ωB97X-D3(BJ) gives the [MoOCl4···SiH(OSiH3)3]‡ transition state on the gas-phase pathway to MoH(O)Cl3 + SiCl(OSiH3)3 (singlet path; second reactant: a molecular model of a hydride; surface modeled: silica) a r_Si–Cl (forming bond) of 2.55 Å and a MBO(Si···Cl) for the bond being formed of 0.42.
ωB97X-D3(BJ) predicts that the transition state of the gas-phase ligand exchange PtCl2(CO)2 + SiH3N(CH3)2 → Pt(N(CH3)2)Cl(CO)2 + SiH3Cl (singlet path) has a r_Si–Cl (forming bond) of 2.30 Å and a MBO(Si···Cl) for the bond being formed of 0.74.